formula  space group  system  functional  remark  result
single Cr atom on Se-deficient freestanding monolayer 1T-PtSe₂, one Se atom removed from the top surface  -  where it lands from below  r2SCAN+rVV10  -  Bader effective charge of Cr, positive for electron loss 0.80 e; shortest Cr–Se interatomic distance 2.51 angstrom
ligand substitution in water ([Ag(H₂O)₅]⁺ + C₂O₄²⁻ ⇄ [Ag(C₂O₄)(H₂O)₂]⁻ + 3 H₂O)  -  ligand, in any protonation state: oxalate  LC-ωPBE-D3(BJ)/SMD//B3LYP-D4 with no outer waters  the same calculation in ωB97M-V/SMD missed its lab check; the method's mean absolute error on like measurements is 8.8 log units; a structure keeps a stray imaginary mode  log10 K_assoc at T = 25 °C 8.4
dissociation of adsorbed SiHOH into adsorbed SiOH and H on Ru(0001)  -  -  optB88-vdW//rev-vdW-DF2  the same calculation in rev-vdW-DF2 missed its lab check; a bond is so stretched that an adsorbate may be little more than its pieces; no saddle was found on the path  peak energy of the proposed reaction pathway with respect to the adsorbed reactant 0.00 eV
amorphous In-Ga-Zn oxide (In:Ga:Zn = 1:4:1)  -  Ga atom (bonded to 4 O; 3.90 Å from the defect) at interstitial H (charge -1; as a hydroxyl; nearest metals Ga at 2.4 Å, Ga at 2.5 Å, In at 2.6 Å, Ga at 2.7 Å and In at 2.9 Å)  HSE06 on r2SCAN geometries  such values missed their lab check; a learned potential made the glass; metals trap two of the electrons, and in HSE06 such forms are almost never as stable as charge +1; includes a lasting rearrangement of the glass  ⁷¹Ga C_Q 22.2 MHz
gas-phase abstraction pathway from MoCl₅ + SiH₃ to MoCl₄ + SiH₃Cl  -  -  r2SCAN-D4//ωB97X-D3(BJ)  the same calculation in ωB97M-V missed its lab check on transition metals' reaction enthalpies  ΔrH(298 K) -241.4 kJ/mol
amorphous oxide with a metal composition of In:Ga:Zn = 3:1:1  -  O atom (neighbours In at 2.09 Å (which has 5 O), In at 2.12 Å (5 O), In at 2.12 Å (5 O); 2.35 Å from the defect) at an O vacancy (charge 0; the missing O was bonded to 3 In and 1 Ga; nearest metals In at 1.7 Å, Ga at 1.7 Å, In at 2.6 Å, In at 2.8 Å and In at 3.5 Å)  LAK ΔSCF on r2SCAN geometries  not checked against measurements; a learned potential made the glass  O 1s core-level shift (CLS) from the mean O binding energy in the pristine film -0.26 eV
amorphous phase of InGaZnO₄ (270 K/ps quench)  -  In atom (bonded to 6 O; 3.91 Å from the defect) at an O vacancy holding one H (charge +1; as H on metal; the missing O was bonded to 2 In and 1 Ga; nearest metals Ga at 1.9 Å, In at 2.1 Å, In at 2.5 Å, Ga at 3.5 Å and In at 3.5 Å)  r2SCAN  such values missed their lab check, which had only other elements; a learned potential made the glass  C_Q(¹¹⁵In) 255 MHz; asymmetry parameter of the nuclear quadrupole interaction 0.31
ZrCp(NMe2)3 adsorbed on Ir(111), with a quarter layer of O in fcc hollows (2×2)  -  coverage 0.98 per nm², intact  r2SCAN+rVV10  -  distortion energy of the surface on adsorption 0.30 eV; deformation energy of the adsorbate 2.09 eV; adsorbate-surface interaction energy relative to the deformed fragments -4.80 eV; non-local van der Waals contribution to the adsorption energy -1.28 eV
gas-phase reaction GeH3(NiPr2) → GeH3(NHiPr) + propene  -  -  CCSD(T)//PBE0-D3(BJ)  not checked against measurements  one-step enthalpic barrier at 298 K 265.0 kJ/mol
F-for-O substitution in amorphous In-Zn oxide with 1 In to every 1 Zn  -  at an O site originally bonded to In at 2.10 Å, In at 2.14 Å, In at 2.17 Å, In at 2.18 Å, Fermi level at the conduction band minimum, against ½F2 and ½O2  HSE06  a learned potential made the glass; not checked against measurements; one site in one model  energy required to form the defect in charge state +1 -1.08 eV; energy required to form the defect in charge state -1 1.40 eV
F at a subsurface interstitial site of the Ni/Si-terminated NiSi(111) surface  -  axes b < a < c, the most weakly bound atom of an adsorbed layer of 5.2 F atoms/nm² (4 per cell), with the others left on the surface, most stable site 2.15 to 4.3 Å deep  rev-vdW-DF2  this method missed its lab check on pure metals  energy relative to adsorbed F 3.57 eV
CH₂NC adsorbed on the Co/Si-terminated CoSi(100) surface  -  -  rev-vdW-DF2  -  shortest adsorbate-to-substrate C–Co bond distance 1.81 angstrom; shortest adsorbate-to-substrate C–Si bond distance 2.02 angstrom; longest C–N bond in the adsorbed species 1.43 angstrom; d(C–H) in the adsorbate 1.10 angstrom
electron-induced cleavage of a free Co(CO)₂(NO)(OH₂) molecule into neutral Co(CO)(NO)(OH₂), the CO⁺ fragment ion and 2 outgoing electrons  -  -  ωB97M-V//ωB97X-D3(BJ)  not checked against measurements; spin-contaminated  thermochemical threshold Eth(0 K) 15.22 eV
AlCl₃* on hexagonal La₂O₃(0001) hydroxylated to 10.0 OH per nm²  -  coverage 0.83 per nm², intact  rev-vdW-DF2//r2SCAN+rVV10  not checked against measurements; partly dissociated, with a bond stretched by over 18%; one of several forms of this termination; the surface is metastable, as it has a lower form; a bond of the surface opens  energy of adsorption from half an isolated Al₂Cl₆ molecule -2.97 eV
gaseous Ti(NMe2)(OH)2  -  name: (dimethylamido)dihydroxotitanium  ωB97M-V//ωB97X-D3(BJ)  -  contribution of titanium 3d atomic orbitals to the molecular orbital that loses an electron on vertical ionization 77 %; contribution of titanium 4s atomic orbitals to the molecular orbital that loses an electron on vertical ionization 16 %; fraction of the vertically ionized orbital outside the occupied free-atom shells 5 %; r.m.s. radius of the orbital that loses an electron on vertical ionisation 1.2 angstrom
Pd-Al compound Pd₂Al₃  P3̄m1  random substitution of aluminum by palladium, 6.0 per 100 lattice sites, or 10% of the Al sites, atoms at rest, averaged over directions  r2SCAN + Kubo-Greenwood on PBEsol geometries  not checked against measurements  residual electrical resistivity 43.9 μΩ·cm; residual resistivity per unit defect concentration 7.3 μΩ cm per % of sites
Ni lattice-matched in-plane to an Al(110) substrate  -  -  r2SCAN+rVV10  this method missed its lab check on wetting; includes a change of the substrate itself; a form with a torn or sheared substrate is lower  wetting energy per atom for monolayer 1 (relative to unstrained bulk metal, negative if wetting is favorable) -0.38 eV; differential formation energy per atom of monolayer 2 (reference: unstrained bulk metal) 0.84 eV; energy per unit area to cover the bare substrate with one monolayer taken from the bulk metal -0.54 J m⁻²; −E_ads per atom for the first monolayer, relative to free atoms (positive = bound) 5.23 eV; burial energy per atom of the first monolayer, below the substrate's top layer -0.15 eV
B4 ZnO  -  Pd_{Zn} center  r2SCAN with HSE06 band edges  such peaks were too low in GaN  emission peak energy for radiative hole capture in charge state 0 0.77 eV
H₂SO₄-mediated Si–N bond cleavage in the Si(OH)₃-NHSiH₃ cluster model of SiN_x in water  -  3 further explicit waters, etchant at 1 mol/L, its parts already together, associative path  PBE0-D3(BJ)/SMD//B3LYP-D4  this method missed its lab check; the change with temperature is unreliable; ωB97M-V's Si-N barriers are far below those from measured etch rates  log10 of the Eyring rate constant per bond (s⁻¹) at 80 °C and 1 M preassociated etchant 6.8; log10 of the Eyring rate constant per bond (s⁻¹) at 160 °C and 1 M preassociated etchant 5.9
P21/m AuAl(010) under a thin melt-quenched Al2O3 layer  -  layer of 50 atoms per nm², mean of 2 samples, 160 Å² surface cell, cell with β = 92°  PBEsol + spin-orbit coupling + Boltzmann transport  the same calculation in r2SCAN missed its lab check on pure metals; a learned potential made the layer; a wider cell would probably scatter more  degree of diffuse electron scattering, 1 - p (0 when purely specular) 0.691; ⟨Δρ·d⟩ per surface, average over current directions, thick film 14.49 μΩ cm nm; resistivity size-effect coefficient per surface, Δρ × t, thick-film limit, transport along [100] 18.69 μΩ cm nm; added resistivity times thickness per surface of a thick film (current perpendicular to [100]) 10.29 μΩ cm nm
free pair of neutral argon and iodine atoms  -  lowest electronic state found, relative to the separate atoms  scalar-relativistic r2SCAN  not checked against measurements  interatomic potential at 3.25 Å 0.011 eV; interatomic potential at 3.5 Å -0.016 eV
CH₂NH adsorbed on Al-terminated γ-TiAl(110)  -  -  RPBE//rev-vdW-DF2  the same calculation in rev-vdW-DF2 missed its lab check on binding energies  Gibbs adsorption energy within the harmonic approximation at 200 °C and 10 Pa 0.62 eV; Gibbs adsorption energy within the harmonic approximation at 300 °C and 10 Pa 0.89 eV; Gibbs adsorption energy within the harmonic approximation at 400 °C and 10 Pa 1.17 eV
gas-phase reaction SnMe2(NH2)2 → SnMe(NH2)2 + Me  -  -  a collision-limit estimate on ωB97M(2)//PBE0-D3(BJ)  not checked against measurements  log10 of an upper bound on the high-pressure rate constant in s⁻¹ at 200 °C -12.8; log10 of an upper bound on the high-pressure rate constant in s⁻¹ at 300 °C -7.3; log10 of an upper bound on the high-pressure rate constant in s⁻¹ at 400 °C -3.4
Si(100)-(2×1), with one F on each dimer atom  -  etch step (*Si)2(*SiF)Si• + CF4(g) → (*Si)2(*SiF)SiF + CF3(g) (the dangling bond taking F from CF4), 1.18 nm² cell  transition-state theory on HSE06-D3(BJ)//r2SCAN+rVV10  this method missed its lab check on barriers; semilocal DFT tends to lower or remove radicals' barriers  log10 of the reaction rate per free site (s⁻¹) from the gas at 1 Torr and 25 °C -18.8; log10 of the reaction rate per free site (s⁻¹) from the gas at 1 Torr and 250 °C -9.3; log10 of the reaction rate per free site (s⁻¹) from the gas at 1 Torr and 600 °C -4.0; log10(k/s⁻¹) from the adsorbed state at 25 °C -10.7; log10(k/s⁻¹) from the adsorbed state at 250 °C -0.5